crystal  symmetry  case  functional  remark  result
Li₂InGaSe₄  Pm  -  DFT-LDA  doubtful: it includes the strain energy of another functional's geometry  formation energy referenced to the R3m phases of LiInSe₂ and LiGaSe₂ 0.553 meV per atom
AgPAsI  Pmm2  -  GGA-PBEsol  -  volume per atom 23.0 Å^3/atom
GaSb  -  neutral V(Sb) defect, 32-atom simulation cell, Ga-rich chemical potentials  SevenNet-l3i5 (machine-learned potential)  -  E_f 1.67 eV
Hf₃Zr₂Sn  Pmm2  Y(Zr) defect (site 3 of 3), 1 of 8 replaced  vdW-DF-cx  -  electronic density of states near the Fermi level (within about 0.4 eV) 0.947 states/eV per atom
CdInGaSe₄  I-4  -  r²SCAN  doubtful: it includes the strain energy of another functional's geometry  heat of formation -0.73 eV atom⁻¹
GaAlPAs  Cm  -  HSE06@PBE  -  calculated energy band gap 2.00 eV
RuIr6  C2/m  -  PW91  -  electronic density of states near the Fermi level (within about 0.4 eV) 0.911 states/eV per atom
ordered Mg₀.₇₅Cd₀.₂₅  Pm-3m  (111) face, t_film = 5.0 Å  GGA-PBE  doubtful  electronic density of states near the Fermi level (within about 0.2 eV) 0.404 states/eV per atom
Rh₂S₃  -  thin film exposing the (0001) face, ≈8-Å-thick layer  rSCAN  -  calculated energy band gap 0.31 eV
MoN  P63/mmc  neutral Mo vacancy (site 2 of 2), 32-atom cell, N-rich  PET-MAD-S 1.6 (machine-learned potential)  -  E_f -1.16 eV
Zr₃S₄Se₂  C2/m  -  PBE+D3(BJ)  -  mean bond length at the Zr site for 6-fold coordination 2.600 Å
alpha-Ge₃N₄  -  neutral V(N) defect (site 1 of 4), 28-atom simulation cell, N-rich chemical potentials  DFT-LDA  doubtful: it includes the strain energy of another functional's geometry  E_f 3.24 eV
SnSi₂C₃  Cm  -  GGA-PBE  -  cell length a 16.98 Å; lattice parameter b 3.260 Å; cell length c 5.676 Å
CdNiCl4  C2/m  -  rVV10  -  cell length a 11.53 Å; lattice parameter b 3.669 Å; cell length c 6.492 Å; density 3.860 g cm⁻³; average nearest-neighbor distance 2.480 Å; conventional-cell β 101.4 degrees
CuPt-ordered InP₀.₅As₀.₅  -  (11-20) face, t_film = 8.6 Å  PET-OMat-S (machine-learned potential)  -  surface energy γ 0.49 J/m^2
PbSiGe₂  Pmn2₁  neutral V(Ge) defect (next to 1 Pb and 3 Si), 32 atoms per supercell  r²SCAN  -  electronic density of states near the Fermi level (within about 0.4 eV) 0.254 states/eV per atom
LiGaS2  Pna21  (010) surface, 11.8 Å film  PET-OMAD-S (machine-learned potential)  -  surface energy γ 0.50 J/m^2
Ba₂TiSnO₆  Fm-3m  -  GGA-PBEsol  -  cell length a 8.103 Å; density 6.707 g cm⁻³; average nearest-neighbor distance 2.164 Å; mean bond length at the Ba site for 12-fold coordination 2.865 Å
Au  -  thin film exposing the (311) face, ≈12 Å thick, Au → Al substitution at the outermost Au sites  GGA-PBEsol  -  vacuum work function 4.70 eV
Ga₂AlP₃  I-4m2  (100) face, t_film = 7.7 Å  r²SCAN  -  IP 5.78 eV
SnPt₂Se₆  P-3m1  Cl(Se) defect (site 1 of 3), 1 of 24 replaced  r²SCAN+D3(BJ)  -  electronic density of states near the Fermi level (within about 0.4 eV) 0.164 states/eV per atom
ordered Ge₀.₅Si₀.₅O₂  P-42₁m  (100) face, t_film = 4.3 Å  GGA-PBE  -  IP 8.57 eV
Sc2InGaO6  P-3m1  (10-10) surface, 5.8 Å film  GGA-PBEsol  -  calculated energy band gap 1.40 eV
ordered Cd₀.₅Hg₀.₅Te  P3m1  (11-20) face, t_film = 6.9 Å  GGA-PBEsol  -  surface energy γ 0.20 J/m^2